DFT results

Calculations on the (100) CaScTiPt2 surface (I-4m2) (d_slab = 13.1 Å) with DFT (r2SCAN) yield an electron work function of 3.38 eV. Calculations on the (100) Ta4W3Mo4 surface (C2/m) (d_slab = 14.3 Å) with DFT (r2SCAN) yield an electron work function of 3.85 eV. With DFT (r2SCAN), we obtain for the (0001) surface of V3Zn3Al (P63/m) (8.7 Å film) an electron work function of 4.52 eV. Calculations on the (010) surface of Zr2Ti3Ge4 (P21/c) (10.3 Å film) with DFT (LDA) yield an electron work function of 3.52 eV. With DFT (PBEsol), we obtain for the (010) Ca2GaAl2 surface (C2/m) (d_slab = 6.7 Å) an electron work function of 3.47 eV. Calculations on the (110) Ta2Ru3IrAl2 surface (P4mm) (d_slab = 10.8 Å) with DFT (PBEsol) yield an electron work function of 4.71 eV. Calculations on the (001) TiNb2Si6 surface (C222) (d_slab = 6.6 Å) with r2SCAN+SOC yield an electron work function of 3.95 eV. With hybrid DFT (HSE06), we obtain for the (100) surface of CaAg2Ga2 (P4/nmm) (6.4 Å film) an electron work function of 3.64 eV. Calculations on the (110) IrRhZnAl surface (F-43m) (d_slab = 4.2 Å) with optB88-vdW yield an electron work function of 5.05 eV. Calculations on the (010) NiAgSe3 surface (C2/m) (d_slab = 11.6 Å) with DFT (PBEsol) yield an electron work function of 5.17 eV. Calculations on the (101) surface of Zr4AuAg (P4/mmm) (12.5 Å film) with DFT (PBEsol) yield an electron work function of 3.40 eV. Calculations on a slab model of the (100) surface of YPd2Ga (thickness ~7 Å, In replacing the outermost Ga atoms) with DFT (PBEsol) yield an electron work function of 4.41 eV.